{"compound": "α-cristobalite SiO2(101) with a single-silanol density of 4.9 nm⁻²", "system": "reaction O-GeMe3* + H → O-GeMe2* + CH4 (ligand's removal by a hydrogen atom; following O-H* + GeMe4 → O-GeMe3* + CH4; the grafted Ge is bonded to one O of the surface), 1.63 nm² cell", "method": "HSE06-D3(BJ)//r²SCAN+rVV10 with a ωB97M-V cluster correction", "remark": "not checked against measurements", "energy barrier relative to the adsorbed reactants [eV]": 0.83, "energy of the transition state with respect to the infinitely separated reactants [eV]": 0.85, "activation barrier for the reverse reaction, starting from the adsorbed products [eV]": 2.14, "overall Ea (max. rise from any state to a later state, incl. desorption) [eV]": 0.85}